Formula; Space group; Case; Functional; Remark; Calculated band gap [eV]; expt.
Be1 Mg3 S4; I-42m, no. 121; -; HSE06; -; 4.5; -
Co3 Ir1 Ti2; Pmn21, no. 31; -; HSE06; doubtful: it relaxed to a cell whose proportions differ from the given one's by over 8%; 0.0; -
CaAu3Zn3; P63/m; (0001) surface, 8.4 Å film; HSE06; -; 0.0; -
WMo2CrC4; Imm2; -; PBEsol+DMFT; -; 0.0; -
(010) H1 N1 Sr1 surface; Cmcm, no. 63; 12.6 Å film; SCAN; -; 1.1; -
Ru2 Si1; C2/m, no. 12; -; WC; -; 0.0; -
Ge2 S1 Te1; Pmc21, no. 26; -; HSE06; -; 1.0; -
TlTaF6; Fm-3m; -; HSE06; -; 6.7; -
Ga2Al2P3As; P3m1; -; HSE06; -; 2.1; -
(110) Al2 Sc3 Zn1 surface; P4/mmm, no. 123; 7.0 Å film; PBEsol; -; 0.0; -
PbSn5Se6; C2/m; -; BEEF-vdW; -; 0.0; -
Li2 Pb1 S2 Se1; Cmc21, no. 36; -; r2SCAN; -; 1.5; -
Cu4 Ge1 Mg2 Se8 Si1; Amm2, no. 38; -; TASK; -; 1.1; -
(110) barium chromate surface; I41/amd, no. 141; 8.3 Å film; HSE12; -; 4.5; bulk BaCrO4 (Pnma): band gap 2.6 eV
NbCr; Pm-3m; (110) surface, 6.5 Å film; rVV10; -; 0.0; -
La2Ce4CoSn2; Amm2; -; AM05+SOC; -; 0.0; -
(010) Ge4 Ir2 La1 Sr1 surface; Amm2, no. 38; 8.8 Å film; HSE06; -; 0.0; -
(110) Mo1 Nb2 Ni1 surface; P4/mmm, no. 123; 4.5 Å film; r2SCAN; -; 0.0; -
Nb4 Rh1 Ta3; -; (110) surface slab, about 9 Å thick, with Zr for the outermost Nb; HISS; -; 0.0; -
Co1 Pd1 Pt2 Se6; R-3, no. 148; -; OFR2; -; 0.0; -
(100) Al1 O3 V1 surface; P21/m, no. 11; 14.7 Å film; HISS; not the ground state; 3.8; -
C3 Hf4 Lu2 N3; P2/m, no. 10; -; HSE06; -; 0.0; -
(100) Co1 Hf1 Si3 surface; Cmmm, no. 65; 7.6 Å film; HISS; -; 0.0; -
Lu4C3; I-43d; -; AM05; -; 0.5; -